We ran r2SCAN on Si on N's site in wurtzite AlN (P63mc) (charge -1) and found that its interatomic separation r(Si-Al) for the 3 Al atoms closest to Si is 2.18 Å, its stretching force constant between silicon and each of its 3 nearest aluminum atoms is 15.5 eV/Å², its d(Si–Al) for the 4th nearest Al atom is 2.23 Å and its Si–Al stretching force constant for the 4th nearest Al atom is 12.9 eV/Å².